ordered CdIn1.5Ga0.5O4 (No. 166) was studied in HISS, where its calculated lowest direct band-gap energy E_dir equals 3.530 eV.

M-type LuO4Ta (-0.8% biaxial strain in the (001) plane) was studied in r2SCAN50+SOC, where its calculated lowest direct band-gap energy E_dir equals 9.254 eV.